Calculated properties

Within DFT (LDA), CdInAsS in R3m (remark: without LO-TO splitting) is found to have a maximum zone-center phonon frequency (no LO-TO splitting) of 281 cm-1.